DFT results

compound, case, method, result
homogeneous gas-phase protolytic reaction between RuH₂(PF₃)₄ and HCl producing RuHCl(PF₃)₄ and H₂, -, ωB97X-D3(BJ), Ru-Cl bond length in the first product (bond formed by the reaction) 2.41 Å; Mayer's bond order for the new ruthenium-chlorine bond in the first-listed product 0.81; Hirshfeld atomic charge of ruthenium in product 1 0.01 e; bond length d_H-H (new bond in product 2) 0.76 Å; Mayer bond index for the second product's new H-H bond 1.00
complex of RuH₂(CO)₃ with AlH₂Cl formed when RuHCl(CO)₃ and AlH₃ exchange ligands in the gas phase, singlet, ωB97X-D3(BJ), Ru–Cl distance (bond broken in the reaction) 3.93 Å; ruthenium-chlorine bond order from Mayer analysis for the bond that the reaction breaks 0.00; Al–H distance (bond broken in the reaction) 1.85 Å; aluminum-hydrogen bond order from Mayer analysis for the bond that the reaction breaks 0.35; Ru–H separation for the bond created by the reaction 1.70 Å; Ru-H Mayer bond order (bond formed by the reaction) 0.54